Computed values

When an O vacancy near the interface of SiO2 on Ge(001) (0.4 Å into the Ge from interface 2, at a site bonded to 2 Ge) is calculated with DFT-HSE06 (remark: one site in one model; a metastable level; this method missed its lab check), the trap energy ET − EV for the -1/-2 transition, referenced to the Ge valence band is 0.47 eV, the thermodynamic transition level (-1/-2), energy below the conduction band minimum of Ge is 0.20 eV, the Et − Ev (-1/-2), a-SiO2 is 4.23 eV and the EC − Et (-1/-2, a-SiO2) is 3.24 eV.
We ran r2SCAN ΔSCF on r2SCAN+rVV10 geometries on a C atom (bonded to H and 2 C; one of 5 alike) of intact adsorbed benzaldehyde on HfO2 (amorphous, 6.7 surface OH per nm²) (coverage 0.84 per nm²) (remark: not checked against measurements; one small patch, and a learned potential made the glass) and found that its initial-state part of the C 1s shift (relative to C bonded to H and 2 C in gaseous benzaldehyde, a mean over 5 such atoms) is 0.43 eV.
We ran DFT-r2SCAN on Ti impurity in hafnium carbide (Fm-3m, cubic) (rich limits set by the pure elements or spontaneous vacancies, ignoring other compounds) (remark: this method missed its lab check; this route is in doubt) and found that its equilibrium Ea for Hf-vacancy-assisted diffusion from the ground-state site, Hf-rich is 13.38 eV and its activation energy for Hf-vacancy-mediated diffusion at equilibrium under C-rich conditions, referenced to the most stable site is 11.93 eV.
We ran r2SCAN+rVV10 on GaN:Ca,Ti (16.7 and 16.7 cat%, respectively), layered hexagonal structure with the layers fixed flat (clamped to the wurtzite phase's (0001) plane at +2% biaxial strain, one quasi-random Ga32Ca8Ti8N48 cell) and found that its effective coordination number of gallium is 3.4, its average bond length lav of Ga is 1.922 Å, its effective coordination number of calcium is 4.6, its average bond length lav of Ca is 2.246 Å, its effective coordination number of titanium is 3.8 and its average bond length lav of Ti is 1.938 Å.
When aqueous [In(H3SiO4)2(H2O)5]⁺ (pentagonal bipyramidal, singlet, ligand bound by 2 O, protonated at O ×6; ligand, in any protonation state: silicate) is calculated with ωB97M-V/SMD//B3LYP-D4 with 12 explicit outer waters, the total intrinsic atomic orbital (IAO) charge on the outer waters is 0.60 e.
When Ga on Ti's site in TiC (Fm-3m) is calculated with PBEsol on r2SCAN geometries (remark: not checked against measurements), the Ga impurity formation energy, referenced to bulk Ga and bulk Ti is 5.64 eV.
When a Cl atom (in Cl3OW; bonded to W, and to 2 Co of the surface) of reacted WOCl4 (split into Cl3OW (on Co) and Cl (on Co)) on bare (0001)-oriented cobalt surface (coverage 1.19 per nm²) is calculated with r2SCAN+rVV10 (remark: other products may be lower), the d(Cl–W) is 2.56 Å, the minimum Cl–Co bond distance to the substrate is 2.38 Å, the largest Cl(adsorbate)–Co(surface) bond distance is 2.48 Å and the height above the topmost non-hydrogen atom of the adsorbate-free surface is 2.2 Å.
We ran PBEsol on HSE06 geometries on an N vacancy (charge +1; 5.3 Å into the amorphous Si3N4 from the interface at the N face (000-1) of Al0.25Ga0.75N; nearest its centre are Si at 1.4 Å, Si at 1.8 Å and N at 2.2 Å) in a stack of Si3N4 on the polar faces of Al0.25Ga0.75N (remark: atoms' shifts narrowly missed their lab check; one small model of the interface; includes a wider rearrangement of the stack) and found that its defect-induced ΔEB(Si 2p) (initial state, averaged over 2 atoms 3.3 Å from the defect center, lower of 2 distinct values there) is -0.43 eV, its initial-state ΔBE(Si 2p) due to the defect (single atom, higher ΔBE of 2 site types 3.3 Å from defect center) is 0.15 eV and its defect-induced Si 2p BE shift in the initial-state approximation (one atom, 3.4 Å from the defect center) is -0.24 eV.
When interstitial oxygen in amorphous gallium zinc oxide (Ga:Zn = 2:1) (mean over sites) is calculated with r2SCAN + transition-state theory (remark: a learned potential made the glass; not checked against measurements; a lower hop is often missed), the log₁₀ of the minimum-barrier hop rate (per s) of the spare O²⁻ ion, charge -2, at 100 °C is 0.5, the log₁₀ of the minimum-barrier hop rate (per s) of the spare O²⁻ ion, charge -2, at 250 °C is 4.2 and the log₁₀ of the minimum-barrier hop rate (per s) of the spare O²⁻ ion, charge -2, at 400 °C is 6.2.
We ran ωB97M-V//ωB97X-D3(BJ) on gaseous Co(CO)(py) (name: carbonyl(pyridine)cobalt) (remark: not checked against measurements; a ground state's spin is unsure; spin-contaminated) and found that its EA (adiabatic) is 0.69 eV.
When W at the Σ5 (001) twist grain boundary in fcc Ir (substituting for Ir, 2.71 solute atoms per nm²) is calculated with DFT-r2SCAN, the shortest W–Ir interatomic distance is 2.63 Å, the Bader charge of the W solute is 1.38 e and the expansion normal to the boundary relative to the clean boundary is 0.00 Å.
We ran DFT-r2SCAN on a Ga atom (bonded to 4 O; 2.76 Å from the defect) at an O vacancy holding one H (charge -1; as H on metal; the missing O was bonded to 1 In, 1 Ga and 1 Zn; nearest metals Zn at 2.2 Å, Ga at 2.2 Å, In at 2.5 Å, Ga at 2.8 Å and Zn at 3.1 Å) in amorphous In-Ga-Zn oxide (In:Ga:Zn = 1:4:1) (remark: not checked against measurements; a learned potential made the glass; it may ionize in a larger cell; metals trap two of the electrons, and in HSE06 such forms are almost never as stable as charge +1; without the cell's charged background, about 0.2 eV higher per unit of positive charge; with the core hole its sign may differ) and found that its Ga 1s XPS binding energy shift (initial-state approximation) referenced to the mean of all Ga sites in the defect-free film is -0.02 eV and its change in the atom's initial-state Ga 1s binding energy on introducing the defect is 0.08 eV.
When an O atom (bonded to 3 In and 1 Zn at 2.01 to 2.35 Å) in amorphous In-Zn oxide (In:Zn = 2:1) (defect-free, quenched sample 5) is calculated with HSE06 on r2SCAN geometries (remark: such values missed their lab check; a learned potential made the glass), the C_Q(¹⁷O) is 2.65 MHz.
We ran ωB97X-D3(BJ) on the gas-phase oxidative addition Ir(Me-amd)(CO) + H2 → IrH2(Me-amd)(CO) (Me-amd: N,N'-dimethylacetamidinate) and found that its H···H separation in the product (cleaved bond) is 1.63 Å, its bond order (Mayer) of the cleaved hydrogen–hydrogen bond in the reaction product is 0.08, its Ir–H internuclear separation for the product's new bond is 1.56 Å and its Hirshfeld partial charge on Ir in the reaction product is 0.11 e.
When an O atom (bonded to 1 In and 3 Ga; 2.58 Å from the defect) at an O vacancy holding one H (charge +1; as H on metal; the missing O was bonded to 1 In and 2 Ga; nearest metals Ga at 1.9 Å, Ga at 2.2 Å, In at 2.8 Å, In at 3.4 Å and In at 3.5 Å) in amorphous In-Ga-Zn-O (In:Ga:Zn = 3:1:1) is calculated with LAK on r2SCAN geometries (remark: such values missed their lab check; a learned potential made the glass), the C_Q(¹⁷O) is 2.06 MHz.
We ran PBEsol on r2SCAN geometries on Ti-vacancy-assisted migration of Ti-site Ca in C1 N1 Ti2 (I4_1/amd, tetragonal) (an ordered alloy) (remark: not checked against measurements) and found that its solute–vacancy binding enthalpy at 0 K (positive when the pair is bound) is -0.01 eV.
We ran ωB97M-V/SMD//B3LYP-D4 on the intermediate of the aqueous Ge(SiH3)3-OH + HF2⁻ reaction (Ge–O cleavage, SiGe cluster model) (3 further explicit waters, etchant at 1 mol/L, associative path; at this point: adduct) and found that its Wiberg bond index of the Ge–O bond to the leaving group is 0.16, its intrinsic atomic orbital (IAO) charge on the Ge center is 0.36 e, its IAO partial charge of the leaving oxygen atom is -0.80 e and its WBI(Ge–F, new bond) is 0.47.
We ran DFT-HSE06 on O interstitial near the SiO2–Si(111) interface (5.6 Å into the amorphous SiO2 from interface 2, bonded to 2 Si at charge 0, bonded to 2 Si at charge -2) (remark: one site in one model; a metastable level; the defect moves or rebonds away from this site; this method missed its lab check; includes rebonding) and found that its ΔQ (0/-1) is 6.7 amu^½ Å.
When an O atom (neighbours Zn at 1.93 Å (which has 4 O), In at 2.13 Å (6 O), In at 2.20 Å (5 O); 2.59 Å from the defect) at interstitial H (charge -1; as H on metal; nearest metals In at 1.9 Å, In at 2.1 Å, Zn at 2.7 Å, Zn at 2.9 Å and In at 3.1 Å) in amorphous In-Ga-Zn-O (In:Ga:Zn = 5:1:6) is calculated with LAK ΔSCF on r2SCAN geometries (remark: not checked against measurements; a learned potential made the glass; usually not the lowest form at this charge; without the cell's charged background, about 0.2 eV higher per unit of positive charge), the EB(O 1s) − ⟨EB(O 1s, defect-free film)⟩ is -0.92 eV.
We ran DFT-r2SCAN on an O atom (bonded to 2 Ga and 1 Zn; 3.29 Å from the defect) at an O vacancy holding one H (charge +1; as H on metal; the missing O was bonded to 3 In and 1 Ga; nearest metals In at 2.3 Å, In at 2.4 Å, Ga at 2.4 Å, In at 2.5 Å and Ga at 2.8 Å) in amorphous In-Ga-Zn-O (In:Ga:Zn = 2:3:1) (remark: such values missed their lab check; a learned potential made the glass) and found that its C_Q(¹⁷O) is 5.62 MHz and its electric-field-gradient (EFG) asymmetry η is 0.54.
When Pd_5 cluster on 1L-MoTe2 (lowest form found, unreacted with the surface) is calculated with DFT-PBEsol (remark: the same calculation in r2SCAN+rVV10 missed its lab check; rests on an intact structure that is metastable against reacting with the surface), the reaction energy for cluster(N) → cluster(N−1) + isolated adatom, all adsorbed is 0.30 eV and the energy to split into supported clusters of 3 and 2 atoms is 0.74 eV.
We ran optB86b-vdW on a 4-layer MoSe2 nanosheet with mixed stacking (AbA BcB CbC BaB) (sites lettered from the bottom, anions in capitals) (remark: not checked against measurements; sensitive to the choice of valence shells) and found that its interlayer binding energy per interface is 25.10 meV/Å².
When (Mg, Zr)-codoped wurtzite AlN (25% and 25% of cation sites, respectively) with consecutive basal planes filled in turn by the dopants (stress-free, Al24Mg12Zr12N48 cell, lowest unconstrained path found for polarization reversal in 48 formula units) is calculated with HSE06 on r2SCAN+rVV10 geometries (remark: not checked against measurements; its saddle is one of uniform reversal), the polarization reversal barrier is 45.8 meV per formula unit.
When the O atom (of those within 4 Å) whose 1s level changes most at an O vacancy (charge +2) in a-InGaZnO4 cooled at a rate of 270 × 10¹² K/s is calculated with r2SCAN with a full core hole (remark: such values missed their lab check; a learned potential made the glass; some sites aren't minima in HSE06; some sites include a lasting rearrangement of the glass), the O K-edge absorption onset averaged over the 6 sites bonded to 1 In and 2 Ga (0.25 Mb threshold, 1 eV broadening, calibrated to the measured ZnO peak) is 532.26 eV, the mean O K-edge absorption onset over the 5 sites bonded to 1 In, 1 Ga and 2 Zn (cross-section threshold 0.25 Mb, 1 eV broadening, calibrated to the measured ZnO peak) is 532.08 eV, the O K-edge XAS centroid (528–548 eV, 1 eV broadening, calibrated to the measured ZnO peak, averaged over 34 sites) is 538.50 eV, the O K-edge absorption centroid (528–548 eV, 1 eV broadening, calibrated to the measured ZnO peak, minimum over 34 sites) is 538.05 eV, the highest of 34 site-resolved oxygen K-edge absorption centroids (taken from 528 to 548 eV, spectra broadened by 1 eV and calibrated to the experimental ZnO peak) is 538.87 eV and the 1σ width of the distribution of O K-edge spectral centroids over 34 absorbing sites is 0.21 eV.